Simulation summary

pristine TiN (100) facet, surface Ti atom (bonded to 5 N, and to N of the adsorbate; 0.1 Å below the adsorbate-free surface's top heavy atom) beside the adsorbed product of the step SiH2(NHtBu)2 → SiH2(NHtBu)* + NHtBu*, coverage 0.86 per nm²; PBEsol ΔSCF on r2SCAN+rVV10 geometries (remark: its lab check passed, but had no case like this; the program warned about the relaxation's electronic state; the product may have lower forms); Ti 2p3/2 CLS relative to the substrate component -0.02 eV
gallium(III) nitride, Al on the Ga site neighboring Ca on the Ga site, charge +1, spin 1, about C1 symmetry, nucleus: Ga with 4 N at 1.92 to 1.96 Å, 1.96 Å from the atom with the most spin, mean of 2 alike; DD-PBE0 on HSE06 geometries (remark: the isotropic part lacks core polarization); ⁶⁹Ga isotropic hyperfine coupling -48.3 MHz; ⁶⁹Ga anisotropic hyperfine parameter b (A∥ = a + 2b) 1.21 MHz
loss of one H atom from adsorbed (CH3)3CNH2 to the Mo(110) surface, leaving (CH3)3CNH* and H*, at a CH2CHCHCH2 precoverage of 1.8 per nm², 1.12 nm² cell; RPBE//rev-vdW-DF2 (remark: the layer has a lower arrangement that the search missed); ETS − EIS, with the adsorbed reactant as initial state 0.81 eV; change in transition-state energy from the clean surface, with both energies relative to the gas 0.28 eV
gas-phase reaction Ru(C2H5)Cp(CO)2 + C6H5OH → Ru(OC6H5)Cp(CO)2 + C2H6, second reactant: a molecular model of a phenolic hydroxyl; surface modeled: an oxidised carbon mask, or a resist; ωB97X-D3(BJ); molar reaction entropy ΔrS at T = 298 K and p = 1 bar -22.8 J/(mol K); reaction zero-point energy change ΔE_ZPE -3.9 kJ/mol